Calculated properties

At the G0W0@ωB97X-D3(BJ)//ωB97X-D3(BJ) level, gaseous SnCl3(OtBu) (name: (tert-butoxo)trichlorotin) (remark: not checked against measurements) shows a BE of occupied level 8 (levels counted from the highest, degeneracies grouped) of 13.6 eV, a BE of occupied level 9 (levels counted from the highest, degeneracies grouped) of 13.9 eV, a BE of occupied level 10 (levels counted from the highest, degeneracies grouped) of 14.5 eV, a BE of occupied level 11 (levels counted from the highest, degeneracies grouped) of 14.6 eV, a BE of occupied level 12 (levels counted from the highest, degeneracies grouped) of 15.9 eV and a BE of occupied level 13 (levels counted from the highest, degeneracies grouped) of 16.2 eV.
According to LAK on r2SCAN geometries, an O atom (bonded to 3 In; 3.60 Å from the defect) at interstitial H (charge +1; as a hydroxyl; nearest metals In at 2.4 Å, In at 2.7 Å, In at 2.8 Å, In at 2.9 Å and In at 3.7 Å) in amorphous In₂O₃ (remark: such values missed their lab check; a learned potential made the glass) has an electric quadrupole coupling constant C_Q of the O-17 nucleus of 5.88 MHz.
At the r2SCAN meta-GGA level, monolayer NbOCl₂ in the NbOI₂ structure (at -1% biaxial strain, in a form with no polar shift, on the polar form's lattice) (remark: not checked against measurements) shows a relative energy (polar phase set to zero) of 18.29 meV per 8-atom cell.
At the LAK on r2SCAN geometries level, S-doped GaAlAs₂ (P-4m2, 1.4×10²¹ cm⁻³, 6.25% of As sites substituted) (ordered alloy, periodic array of neutral dopants, at the undoped r2SCAN lattice, no spin-orbit coupling) (remark: not checked against measurements) shows an energy shift on doping of the lowest component of the split conduction band minimum of -0.229 eV, a spectral weight of the lowest level formed by splitting of the conduction band edge E_c of 47 %, a change in energy on doping of the second-lowest level arising from the conduction band edge splitting of -0.069 eV and a spectral weight of the second-lowest level of the split conduction band edge of 49 %.
According to r2SCAN meta-GGA, solute Ge atoms in diniobium nitride [No. 162] (rich limits set by the pure elements or spontaneous vacancies, ignoring other compounds) (remark: not checked against measurements; a lower, disordered structure isn't counted; this route is in doubt) has an equilibrium E_a for interstitial diffusion from the ground-state site, Nb-rich of 3.84 eV and an equilibrium E_a for interstitial diffusion from the ground-state site, N-rich of 4.58 eV.
According to r2SCAN+rVV10, the band of the Al-O stretch of OH bonded to two Al (mixed with the bend of OH bonded to two Al; one mode per cell) at the reacting site before the step O-H* + (O)2MoF4* → (O)3MoF3* + HF (earlier: MoF6 binds at O-H and loses F as HF, then the grafted group loses F as HF to another O-H) on α-Al₂O₃(0001) (hydroxylated, bridging OH: 15.3 nm⁻²) (1.4 nm² cell) (remark: not checked against measurements; less sure, as it couples to atoms that were held) has an infrared intensity per cell for polarization perpendicular to the surface of 2.0 km/mol.
At the r2SCAN meta-GGA level, a Zn atom (neighbours O at 1.89, 2.01 and 2.46 Å; nearest metal Zn at 2.87 Å; 1.51 Å from the defect) with the most spin in its sphere at an O vacancy with one H 2.2 Å away (charge 0; as H on metal; the missing O was bonded to 4 Zn; the metals nearest to the vacant site are Zn at 1.5 Å, Zn at 2.3 Å, Zn at 2.9 Å, Zn at 3.1 Å and Zn at 3.2 Å) in amorphous 1:1:4 indium-gallium-zinc oxide (remark: a learned potential made the glass; it may ionize in a larger cell; this form is never the stable one in HSE06) shows a s-projected atomic spin population (PAW sphere) of 0.121 electrons, a p-electron spin moment of the atom within its PAW sphere of 0.060 electrons and a d-orbital spin population in the atom's PAW sphere of -0.003 electrons.
According to optB88-vdW on rev-vdW-DF2 geometries, an ordered monolayer of the thiol C6HF5S (R-SH → RS* + H*, R = pentafluorophenyl, H* on a surface anion) on pristine m-ZrO₂(1̄11) (2.25 molecules per nm², 1 per cell) (remark: this kind of calculation missed its lab check; such changes were mostly too negative) has a ΔWF upon coating (vacuum-level offset, band bending not included) of 0.26 eV.
At the ωB97M(2) with measured sublimation enthalpies level, the reaction Cu(P(CH3)3)Cp(g) + 1/3 (CH3)2NNH2(g) → Cu(s) + CpH(g) + P(CH3)3(g) + 1/3 CH3NCH2(g) + 1/6 N2(g) (remark: the same calculation in ωB97M-V missed its lab check) shows a ΔH_298K for the reaction of 0.31 eV.
At the r2SCAN meta-GGA level, vacancy-mediated Sb diffusion in hafnium monocarbide [No. 225] (on Hf's site, paired with a vacancy of Hf) (remark: not checked against measurements) shows a binding energy of the solute–vacancy pair (positive values mean binding) of 1.94 eV.
According to HISS, an S-substituted N dangling bond with two Si back-bonds near the Si₃N₄/polar GaN interfaces (2.7 Å into the amorphous Si3N4 from interface 1, the Ga face, (0001), of GaN against Si3N4) (remark: one site in one model; a metastable level in HSE06; the same calculation in HSE06 missed its lab check) has a thermodynamic charge transition level ε(+2/+1) referenced to the GaN valence band maximum of 1.76 eV.
At the harmonic transition-state theory on r2SCAN+rVV10//rev-vdW-DF2 level, cyclo[CH(SiI₂)CHCHCHCH]* -> cyclo[CH(SiI)CHCHCHCH]* + I* on Si-terminated Mo₅Si₃(110) (remark: the same calculation in rev-vdW-DF2 missed its lab check on barriers; a bond is so stretched that an adsorbate may be little more than its pieces; only an estimate, as no saddle converged) shows a log10 of the site-normalized backward rate constant in s⁻¹ at unit coverages, 300 °C of 2.9.
At the harmonic transition-state theory on optB88-vdW//rev-vdW-DF2 level, the reaction H2O2* → 2 OH* on Ir(111) precovered with 1.9 hfac per nm² (1.61 nm² cell, hfac: hexafluoroacetylacetonate) (remark: the same calculation in rev-vdW-DF2 missed its lab check on clean surfaces' barriers; the saddle has no imaginary mode on a rigid slab; any barrier to entering the layer is left out; the saddle is mainly another motion than the bond's breaking) shows a common logarithm of the reaction probability per surface collision from the gas phase at 300 °C, layer blocking not included of 0.0.
According to rev-vdW-DF2 on r2SCAN+rVV10 geometries, one H2 molecule in amorphous GeO2 (at one cell's bottleneck, in a ring of 11 Ge and 11 O atoms, centred 2.15 Å from the nearest atom of the undisturbed glass, closest contact H to O 2.08 Å) (remark: not checked against measurements; a learned potential made the glass) has an energy barrier for permeation from the gas phase to the highest saddle point on the most favourable path through the glass of 0.65 eV and a migration barrier from the lowest-energy site to the highest saddle point on the most favorable path through the glass of 0.76 eV.
At the DFT-LDA level, Ti-substituted Pca2₁ ZrO₂, 12.5% of cation sites ((111) film at +2% biaxial strain, one quasi-random Zr28Ti4O64 cell, uniform polarization reversal with the polar and spacer layers swapping roles) (remark: not checked against measurements; the polar phase is strongly distorted) shows a reaction energy of polarization switching, E_final − E_initial, without dopant rearrangement of -2.3 meV per formula unit and a P_sp (half the switching charge along c) of 45.3 μC/cm².
At the r2SCAN-D4//ωB97X-D3(BJ) level, the gas-phase reaction MoCp2 + cyclo[NHSiH2NHSiH2] → MoH(cyclo[NSiH2NHSiH2])Cp2 (second reactant: a molecular model of a silazane ring of two Si; surface modeled: silicon nitride) (remark: not checked against measurements; a structure keeps a stray imaginary mode) shows a H(TS) − H(separated reactants) at 298 K on the singlet (S = 0) surface of 21.4 kJ/mol.
According to r2SCAN ΔSCF, a Ca substitutional on Ga complexed with a Sc substitutional on Ga in hexagonal gallium(III) nitride (charge -1, atom: Sc with 4 N at 2.00 to 2.09 Å, part of the defect) (remark: such values missed their lab check, which had only other elements) has a ΔE_B(Sc 2p) relative to Sc_Ga (q = 0) of -0.65 eV, an initial-state Sc 2p binding-energy shift with respect to the Sc_Ga defect with charge 0 of -0.65 eV and a final-state relaxation contribution to the Sc 2p BE shift (reference: Sc on the Ga sublattice at charge 0) of 0.00 eV.
At the RPBE//r2SCAN+rVV10 level, the removal of one surface atom as Au(g) on bare Au(111) following chlorine adsorption, 6.9 × 10¹⁴ cm⁻² Cl added (0.87 nm² cell) (remark: not checked against measurements; a rebuilt layer, which a real surface needn't reach; an upper bound) shows a ΔE_rem (minimum over sites found, any ligands supplied by the surface) of 2.35 eV.
According to rev-vdW-DF2 on r2SCAN+rVV10 geometries, the reaction P-O + CH3OH → P-OCH3 + H-O of one molecule with one P-O bond in borophosphosilicate glass with a 3:2:14 molar ratio of boron to phosphorus to silicon (model composition Si₂₈B₆P₄O₇₅) (at one 1.58 Å bond picked for a low transition state, with the attacked P bonded to 4 O, and the leaving O to 1 P and 1 Si at an angle of 137° to the bond) (remark: not checked against measurements; the glass is a bond-switching model) has a reactant complex energy with respect to the isolated molecule and the empty glass of -0.55 eV.
At the r2SCAN+rVV10 level, an SnS-type monolayer of SnSiSeTe (Si and Te above, Sn and Se below) (in a form with no polar shift, on its own relaxed lattice) (remark: not checked against measurements; the gap closes away from the polar form, so it's sensitive to the k-mesh) shows a relative energy (polar phase set to zero) of 68.24 meV per 4-atom cell.
At the HSE06 on r2SCAN geometries level, an O atom (bonded to 3 In and 1 Ga; 3.51 Å from the defect) at interstitial H (charge +1; as a hydroxyl; nearest metals Zn at 2.4 Å, Ga at 2.5 Å, Zn at 2.5 Å, In at 2.9 Å and In at 3.1 Å) in amorphous In-Ga-Zn oxide (In:Ga:Zn = 3:2:1) (remark: such values missed their lab check; a learned potential made the glass; the sign means little, as η is near 1) shows an electric quadrupole coupling constant C_Q of the O-17 nucleus of 1.52 MHz.
At the r2SCAN+rVV10 level, Mg and W co-doped wurtzite AlN (12.5% and 4.17% of cation sites, respectively) (stress-free, one quasi-random Al40Mg6W2N48 cell, uniform polarization reversal through the layered hexagonal structure) shows a V/N_cation at the transition state of 20.38 Å³, a saddle-point c/a ratio of 1.309 and a calculated bandgap (at the transition state) of 1.2 eV.
According to PBEsol on HSE06 geometries, Tc on C's site in C [Fd-3m] (charge +1, spin 1, about Td symmetry, nucleus: C with 4 C at 1.51 to 1.56 Å, 2.58 Å from the atom with the most spin, mean of 12 alike) has a ¹³C Fermi contact term a of 17.4 MHz, a ¹³C anisotropic hyperfine parameter b (A∥ = a + 2b) of 2.11 MHz and an atomic spin population (Voronoi partitioning) of 0.028 electrons.
According to optB88-vdW//rev-vdW-DF2, the elementary step C₂H₅* → CH₃CH* + H* on the Si-terminated (210) surface of HfSi (cell with b < c < a) (remark: not checked against measurements) has a ΔE_rxn (species adsorbed separately) of -0.31 eV.